Crystal & System & Theory & Remark & Shortest bond length W-W [Å] & Longest bond length W-W [Å] & Shortest bond length W-C (to the adsorbate) [Å] & Longest bond length W-C (to the adsorbate) [Å] \\
\hline
bare W(110) surface & surface W atom (bonded to 10 W, and to 5 C of the adsorbate; 0.3 Å above the adsorbate-free surface's top heavy atom) beside the adsorbed product of the step C5H5* → C5H4* + H* (earlier: Cp is adsorbed alone), surface coverage 0.88 nm⁻² & r2SCAN+rVV10 & the product may have lower forms & 2.78 & 3.32 & 2.30 & 2.37 \\